DFT results

amorphous InGaZnO4 generated with a cooling rate of 3 K/ps, O atom (bonded to 2 Ga and 1 Zn; 2.84 Å from the defect) at an O vacancy holding one H (charge -1; as H on metal; the missing O was bonded to 1 In, 1 Ga and 2 Zn; nearest metals Ga at 1.7 Å, Zn at 1.9 Å, In at 2.4 Å, Zn at 2.5 Å and Ga at 3.5 Å) / r²SCAN (remark: such values missed their lab check; a learned potential made the glass; it may ionize in a larger cell; metals trap two of the electrons, and in HSE06 such forms are almost never as stable as charge +1) / C_Q (e²qQ/h) of ¹⁷O: 4.71 MHz / electric field gradient asymmetry parameter: 0.30